{"compound": "gas-phase dissociative electron attachment e⁻ + Hf(OtBu)2 → Hf(OtBu) + OtBu⁻", "method": "ωB97M-V//ωB97X-D3(BJ)", "remark": "not checked against measurements", "0 K thermochemical limit for the reaction [eV]": 3.52}